First-principles data

With r2SCAN meta-GGA, we obtain for rhombohedral Ni4Zn3In (R-3m) a nickel 3d density of states at the Fermi energy per eV per nickel atom of 0.76, a zinc 3d density of states at the Fermi energy per eV per zinc atom of 0.012, an indium 5s density of states at the Fermi energy per eV per indium atom of 0.057 and an indium 5p density of states at the Fermi energy per eV per indium atom of 0.50.

Calculations on ZrReSi (P-62m) with r2SCAN meta-GGA yield a zirconium 4d density of states at the Fermi energy per eV per zirconium atom of 0.21, a rhenium 5d density of states at the Fermi energy per eV per rhenium atom of 0.39 and a silicon 3p density of states at the Fermi energy per eV per silicon atom of 0.069.

With r2SCAN+rVV10, we obtain for rhombohedral Y8GeBi3Te4 (R-3m) an yttrium 4d density of states at the Fermi energy per eV per yttrium atom of 0.62, a germanium 4s density of states at the Fermi energy per eV per germanium atom of 0.003, a germanium 4p density of states at the Fermi energy per eV per germanium atom of 0.082, a bismuth 6s density of states at the Fermi energy per eV per bismuth atom of 0.004, a bismuth 6p density of states at the Fermi energy per eV per bismuth atom of 0.097 and a tellurium 5s density of states at the Fermi energy per eV per tellurium atom of 0.005.

Calculations on monoclinic Cu2Ga3 (C2/c) with r2SCAN meta-GGA yield a copper 3d density of states at the Fermi energy per eV per copper atom of 0.11, a gallium 4s density of states at the Fermi energy per eV per gallium atom of 0.12 and a gallium 4p density of states at the Fermi energy per eV per gallium atom of 0.26.

Calculations on rhombohedral Ti2AlC (R-3m) with r2SCAN meta-GGA yield a titanium 3d density of states at the Fermi energy per eV per titanium atom of 0.47, an aluminum 3p density of states at the Fermi energy per eV per aluminum atom of 0.16 and a carbon 2p density of states at the Fermi energy per eV per carbon atom of 0.034.

With r2SCAN+rVV10, we obtain for monoclinic CrZrTe4 (P2/m) a chromium 3d density of states at the Fermi energy per eV per chromium atom of 0.29, a zirconium 4d density of states at the Fermi energy per eV per zirconium atom of 0.23, a tellurium 5s density of states at the Fermi energy per eV per tellurium atom of 0.007 and a tellurium 5p density of states at the Fermi energy per eV per tellurium atom of 0.42.

With r2SCAN meta-GGA, we obtain for β-NiZn (Pm-3m) a nickel 3d density of states at the Fermi energy per eV per nickel atom of 0.48 and a zinc 3d density of states at the Fermi energy per eV per zinc atom of 0.009.

Calculations on Cu5Zn2Si (I4/mmm) with r2SCAN meta-GGA yield a copper 3d density of states at the Fermi energy per eV per copper atom of 0.085, a zinc 3d density of states at the Fermi energy per eV per zinc atom of 0.006 and a silicon 3p density of states at the Fermi energy per eV per silicon atom of 0.49.

Calculations on orthorhombic La2Y3Ag3 (Immm) with r2SCAN meta-GGA yield a lanthanum 5d density of states at the Fermi energy per eV per lanthanum atom of 1.49, a lanthanum 4f density of states at the Fermi energy per eV per lanthanum atom of 0.15, an yttrium 4d density of states at the Fermi energy per eV per yttrium atom of 1.30 and a silver 4d density of states at the Fermi energy per eV per silver atom of 0.088.

With r2SCAN meta-GGA, we obtain for tetragonal La2MgAg3Al4 (P-4m2) a lanthanum 5d density of states at the Fermi energy per eV per lanthanum atom of 1.02, a lanthanum 4f density of states at the Fermi energy per eV per lanthanum atom of 0.080, a silver 4d density of states at the Fermi energy per eV per silver atom of 0.073 and an aluminum 3p density of states at the Fermi energy per eV per aluminum atom of 0.53.

With r2SCAN meta-GGA, we obtain for tetragonal Pt2ZnAl2 (P4/mbm) a platinum 5d density of states at the Fermi energy per eV per platinum atom of 0.17, a zinc 3d density of states at the Fermi energy per eV per zinc atom of 0.007 and an aluminum 3p density of states at the Fermi energy per eV per aluminum atom of 0.20.

Calculations on ScHfAu4 (P4/mmm) with r2SCAN meta-GGA yield a scandium 3d density of states at the Fermi energy per eV per scandium atom of 0.27, a hafnium 5d density of states at the Fermi energy per eV per hafnium atom of 0.56 and a gold 5d density of states at the Fermi energy per eV per gold atom of 0.029.

With r2SCAN meta-GGA, we obtain for rhombohedral CaSc2Au4Al (R-3m) a calcium 3d density of states at the Fermi energy per eV per calcium atom of 0.21, a scandium 3d density of states at the Fermi energy per eV per scandium atom of 0.76, a gold 5d density of states at the Fermi energy per eV per gold atom of 0.065 and an aluminum 3p density of states at the Fermi energy per eV per aluminum atom of 0.36.

With r2SCAN meta-GGA, we obtain for Hf5MnSb2 (I4/mcm) a hafnium 5d density of states at the Fermi energy per eV per hafnium atom of 0.89, a manganese 3d density of states at the Fermi energy per eV per manganese atom of 0.70, an antimony 5s density of states at the Fermi energy per eV per antimony atom of 0.016 and an antimony 5p density of states at the Fermi energy per eV per antimony atom of 0.097.

With r2SCAN meta-GGA, we obtain for tetragonal La2Pd4CuZn3 (P-4m2) a lanthanum 5d density of states at the Fermi energy per eV per lanthanum atom of 0.91, a lanthanum 4f density of states at the Fermi energy per eV per lanthanum atom of 0.087, a palladium 4d density of states at the Fermi energy per eV per palladium atom of 0.15, a copper 3d density of states at the Fermi energy per eV per copper atom of 0.089 and a zinc 3d density of states at the Fermi energy per eV per zinc atom of 0.009.

Calculations on orthorhombic La6SbS4 (Cmcm) with r2SCAN+rVV10 yield a lanthanum 5d density of states at the Fermi energy per eV per lanthanum atom of 0.95, a lanthanum 4f density of states at the Fermi energy per eV per lanthanum atom of 0.15, an antimony 5s density of states at the Fermi energy per eV per antimony atom of 0.006, an antimony 5p density of states at the Fermi energy per eV per antimony atom of 0.074 and a sulfur 3p density of states at the Fermi energy per eV per sulfur atom of 0.068.

Calculations on hexagonal DyNiIn (P-62m) with r2SCAN meta-GGA yield a dysprosium 5d density of states at the Fermi energy per eV per dysprosium atom of 1.05, a nickel 3d density of states at the Fermi energy per eV per nickel atom of 0.58, an indium 5s density of states at the Fermi energy per eV per indium atom of 0.030 and an indium 5p density of states at the Fermi energy per eV per indium atom of 0.83.

With r2SCAN meta-GGA, we obtain for tetragonal Cr3FeNi12 (P4/mmm) a chromium 3d density of states at the Fermi energy per eV per chromium atom of 1.37, an iron 3d density of states at the Fermi energy per eV per iron atom of 0.16 and a nickel 3d density of states at the Fermi energy per eV per nickel atom of 0.98.

Calculations on tetragonal TiCr2B2 (I4/mmm) with r2SCAN meta-GGA yield a titanium 3d density of states at the Fermi energy per eV per titanium atom of 0.57, a chromium 3d density of states at the Fermi energy per eV per chromium atom of 0.50 and a boron 2p density of states at the Fermi energy per eV per boron atom of 0.096.

Calculations on BiPt2Te3 (P-3m1) with r2SCAN+rVV10 yield a bismuth 6s density of states at the Fermi energy per eV per bismuth atom of 0.024, a bismuth 6p density of states at the Fermi energy per eV per bismuth atom of 0.85, a platinum 5d density of states at the Fermi energy per eV per platinum atom of 0.20, a tellurium 5s density of states at the Fermi energy per eV per tellurium atom of 0.029 and a tellurium 5p density of states at the Fermi energy per eV per tellurium atom of 0.31.

Calculations on tetragonal LaTiRh (P4/nmm) with r2SCAN meta-GGA yield a lanthanum 5d density of states at the Fermi energy per eV per lanthanum atom of 1.12, a lanthanum 4f density of states at the Fermi energy per eV per lanthanum atom of 0.11, a titanium 3d density of states at the Fermi energy per eV per titanium atom of 1.24 and a rhodium 4d density of states at the Fermi energy per eV per rhodium atom of 0.23.

With r2SCAN meta-GGA, we obtain for orthorhombic La2RhZn5 (Cmcm) a lanthanum 5d density of states at the Fermi energy per eV per lanthanum atom of 1.05, a lanthanum 4f density of states at the Fermi energy per eV per lanthanum atom of 0.11, a rhodium 4d density of states at the Fermi energy per eV per rhodium atom of 0.42 and a zinc 3d density of states at the Fermi energy per eV per zinc atom of 0.009.

With r2SCAN meta-GGA, we obtain for tetragonal TiVCo2 (P4/mmm) a titanium 3d density of states at the Fermi energy per eV per titanium atom of 0.54, a vanadium 3d density of states at the Fermi energy per eV per vanadium atom of 0.90 and a cobalt 3d density of states at the Fermi energy per eV per cobalt atom of 0.19.

Calculations on tetragonal Y3FePd12 (P4/mmm) with r2SCAN meta-GGA yield an yttrium 4d density of states at the Fermi energy per eV per yttrium atom of 0.37, an iron 3d density of states at the Fermi energy per eV per iron atom of 0.56 and a palladium 4d density of states at the Fermi energy per eV per palladium atom of 0.34.